DFT (PBEsol) predicts that Li6SbAs (P4/mmm) (1 + 1 superlattice) has a Debye temperature derived from elastic moduli of 406.6 K.
vdW-DF2 predicts that rhombohedral CaSn2N2 (R-3m) has a mh* (harmonic average over directions) of 0.427 m_e, an isotropic shear modulus μ (Hill approximation) of 13.36 GPa, a Young's modulus (Voigt–Reuss–Hill average) of 35.18 GPa, a single-crystal elastic constant C11 of 124.2 GPa and a single-crystal elastic constant C12 of 39.10 GPa.
HSEsol predicts that CrB-type scandium monosilicide (Cmcm) (at 2.5 gigapascals) has a lowest optical phonon frequency at Γ (imaginary shown as negative) of 201.3 1/cm.
PET-OMAD-S (machine-learned potential) predicts that tetragonal SrYAg2 (P4/mmm) has an isotropic shear modulus μ (Hill approximation) of 21.47 GPa, a Young's modulus (Voigt–Reuss–Hill average) of 55.52 GPa, a single-crystal elastic constant C11 of 68.87 GPa, a single-crystal elastic constant C12 of 34.82 GPa, a single-crystal elastic constant C13 of 29.65 GPa and a single-crystal elastic constant C33 of 76.21 GPa.